Cs2CdSe2 (Ibam)
functional: r²SCAN+rVV10
ρ$_{calc}$: 4.70 g/cc
ΔE vs. competing phases: -39 meV per atom
atomisation energy per atom: 2.88 eV/atom

HfTa2Ir2CuInSn2 (Imm2)
functional: DFT-r2SCAN
ρ$_{calc}$: 12.51 g/cc
ΔE vs. competing phases: 56 meV per atom
atomisation energy per atom: 5.94 eV/atom

SnBiSbTe (No. 160)
functional: r²SCAN+rVV10
ρ$_{calc}$: 7.35 g/cc
ΔE vs. competing phases: -7 meV per atom
atomisation energy per atom: 2.98 eV/atom

Ti$_{5}$TaO$_{3}$ (No. 157)
functional: DFT-r2SCAN
ρ$_{calc}$: 7.00 g/cc
ΔE vs. competing phases: 108 meV per atom
atomisation energy per atom: 6.27 eV/atom
Fermi-level density of states: 0.42 per eV per atom

Sr$_{7}$Pd$_{5}$Pt$_{12}$ (No. 215)
functional: DFT-r2SCAN
ρ$_{calc}$: 12.36 g/cc
ΔE vs. competing phases: 27 meV per atom
atomisation energy per atom: 5.01 eV/atom
Fermi-level density of states: 0.46 per eV per atom

Ba$_{2}$Si$_{3}$O$_{8}$ (No. 14)
functional: DFT-r2SCAN
ρ$_{calc}$: 3.95 g/cc
ΔE vs. competing phases: 0 meV per atom
atomisation energy per atom: 6.34 eV/atom
experiment: density 3.93 g/cm³

NaInSe$_{2}$ (No. 141)
functional: r²SCAN+rVV10
ρ$_{calc}$: 5.18 g/cc
atomisation energy per atom: 3.25 eV/atom

LiNiSi$_{2}$O$_{6}$ (No. 14)
functional: r²SCAN+U
ρ$_{calc}$: 3.64 g/cc
ΔE vs. competing phases: 66 meV per atom

hexagonal HoNi4In (P63mc)
functional: DFT-r2SCAN
ρ$_{calc}$: 10.11 g/cc
ΔE vs. competing phases: 23 meV per atom
Fermi-level density of states: 0.51 per eV per atom

MgGeS$_{2}$ (No. 166)
functional: r²SCAN+rVV10
ρ$_{calc}$: 3.55 g/cc
ΔE vs. competing phases: 155 meV per atom
atomisation energy per atom: 3.89 eV/atom

HfAuIn (No. 216)
functional: DFT-r2SCAN
ρ$_{calc}$: 12.30 g/cc
ΔE vs. competing phases: -56 meV per atom
atomisation energy per atom: 4.59 eV/atom

Hf$_{2}$Te (No. 129)
functional: r²SCAN+D3
ρ$_{calc}$: 11.05 g/cc
ΔE vs. competing phases: 15 meV per atom
Fermi-level density of states: 0.57 per eV per atom

Ca$_{2}$Lu$_{3}$GaSi$_{2}$O$_{12}$ (No. 142)
functional: DFT-r2SCAN
ρ$_{calc}$: 6.26 g/cc
ΔE vs. competing phases: 12 meV per atom
atomisation energy per atom: 6.49 eV/atom

Sr$_{3}$Lu$_{2}$Si$_{3}$O$_{12}$ (No. 230)
functional: DFT-r2SCAN
ρ$_{calc}$: 5.68 g/cc
ΔE vs. competing phases: 2 meV per atom
atomisation energy per atom: 6.50 eV/atom

CeSi (Cmcm)
functional: DFT-r2SCAN
ρ$_{calc}$: 5.70 g/cc
ΔE vs. competing phases: -30 meV per atom
atomisation energy per atom: 5.07 eV/atom
Fermi-level density of states: 0.77 per eV per atom
experiment: CeSi (Pnma): density 5.67 g/cm³ (X-ray density)

Pd5ZnI (P4/mmm)
functional: DFT-PBEsol
ρ$_{calc}$: 10.27 g/cc
ΔE vs. competing phases: 96 meV per atom
Fermi-level density of states: 0.70 per eV per atom

Cr$_{2}$P (No. 11)
functional: DFT-r2SCAN
ρ$_{calc}$: 5.62 g/cc
ΔE vs. competing phases: 157 meV per atom
atomisation energy per atom: 3.70 eV/atom
Fermi-level density of states: 0.68 per eV per atom

FePtAl (No. 194)
functional: DFT-r2SCAN
ρ$_{calc}$: 10.93 g/cc
ΔE vs. competing phases: 143 meV per atom
atomisation energy per atom: 5.24 eV/atom
Fermi-level density of states: 0.47 per eV per atom

CsPtCu$_{5}$P$_{2}$ (No. 123)
functional: DFT-PBEsol
ρ$_{calc}$: 7.39 g/cc
ΔE vs. competing phases: 68 meV per atom
Fermi-level density of states: 0.24 per eV per atom

Zr$_{9}$GeTe$_{15}$ (No. 156)
functional: DFT-r2SCAN
ρ$_{calc}$: 6.06 g/cc
ΔE vs. competing phases: 76 meV per atom
atomisation energy per atom: 4.55 eV/atom
Fermi-level density of states: 0.28 per eV per atom

Li$_{2}$CuI$_{3}$ (No. 36)
functional: r²SCAN+rVV10
ρ$_{calc}$: 4.21 g/cc
ΔE vs. competing phases: 24 meV per atom
atomisation energy per atom: 2.91 eV/atom

In$_{6}$Al$_{6}$SbAs$_{11}$ (No. 17)
functional: r²SCAN+rVV10
ρ$_{calc}$: 4.83 g/cc
ΔE vs. competing phases: 25 meV per atom
atomisation energy per atom: 3.56 eV/atom

GeSi$_{2}$ (No. 63)
functional: DFT-r2SCAN
ρ$_{calc}$: 3.41 g/cc
ΔE vs. competing phases: 19 meV per atom
atomisation energy per atom: 4.39 eV/atom

B5As3S3 (Cc)
functional: r²SCAN+rVV10
ρ$_{calc}$: 4.08 g/cc
ΔE vs. competing phases: 67 meV per atom
atomisation energy per atom: 4.78 eV/atom